At the PBEsol level, Ca1 Cu1 Si3 in I4mm shows a formation energy of -0.34 eV per atom.

At the r2SCAN level, Al1 Nb1 O6 Sr2 in I4/m (ε_[110] = -1.2%, uniaxial) (remark: doubtful) shows a volume of 11.7 Å³ per atom.

According to SevenNet-l3i5 (machine-learned potential), Cd1 Pb2 S2 Se1 in Cm has a lowest optical phonon at the zone centre (negative if imaginary) of 31.98 cm⁻¹.

According to PBEsol, YNi2Cu4 in I4/mmm has a volume of 13.1 Å³ per atom.

At the HSE06 level, La2PdCuGe2 in P-6m2 shows a bulk modulus of 84 GPa.

According to r2SCAN, RuAuZn2 in Fm-3m (on the lattice of RuCuZn2) has an electron-phonon coupling constant λ of 0.083 and an electrons' mean free path at 300 K of 35.35 nm.

According to HSE06, Cd2 O3 Sr1 in P-3m1 has a calculated smallest direct gap of 2.221 eV.

According to PBE0, Na1 Rb1 Sb2 Zn2 in P-3m1 has a calculated band gap of 2.02 eV.

At the HSE12 level, MnFeSi8 in Cmmm (remark: doubtful) shows an energy of mixing from FeSi4 and MnSi4 in the I4/mmm structure of -0.182 meV/atom.

At the SOGGA level, C1 Ge7 in Amm2 (+1.6% (001) biaxial strain) shows a volume of 19.9 Å³ per atom.

At the GW (G0W0@PBE) level, Au1 La1 O2 S1 in P2₁ shows a calculated band gap of 2.56 eV.

At the r2SCAN level, Cu1 Ge1 Ti2 in P4/mmm ((001)-plane biaxial strain: +1%, cell clamped out of plane) (remark: doubtful: differences from other cells or methods may come from unequal k-meshes, smearings or other settings; without LO-TO splitting) shows a highest zone-center phonon frequency of 319 cm⁻¹.

At the rVV10 level, Br4 Cl1 I1 La2 in Amm2 (shear strain of +3.6% between the [010] and [100] directions) shows a calculated smallest direct gap of 2.409 eV.

According to evGW0@PBEsol, AuAlS2 in C2/c (-1.5% biaxial strain in the (001) plane) has a calculated smallest direct gap of 1.871 eV.

At the r2SCAN level, Au2 Ca1 Mg1 in C2/m shows a volume of 22.0 Å³ per atom.

According to PBEsol, C1 Hf2 N3 Ti2 in Pmmm has an elastic Debye temperature of 657.3 K.